Simulation summary

formula	symmetry	functional	remark	enthalpy of formation [eV per atom]
Pt1 Ru2 Si4 Ti1	Pm, no. 6	DFT-PBEsol	-	-0.7
C1 Si9 Sn4	Cm, no. 8	DFT-PBEsol	doubtful: it includes the strain energy of another functional's geometry	0.2
TaPtSi	P-62m	SevenNet-l3i5 (machine-learned potential)	-	-0.7
Pd1 V2	Cmcm, no. 63	r²SCAN+rVV10	doubtful: it includes the strain energy of another functional's geometry	-0.1
Co1 Hf1 Mn1 Pt1	Pmmm, no. 47	GAM	doubtful: it includes the strain energy of another functional's geometry	-0.4
C3 In1 N6 Y1	Cm, no. 8	RPA@r²SCAN	-	-0.3
Rh4NiAl5	P4/mmm	vdW-DF-C09	-	-1.0
Ag1 Sn1	Cmmm, no. 65	WC	doubtful: it includes the strain energy of another functional's geometry	0.1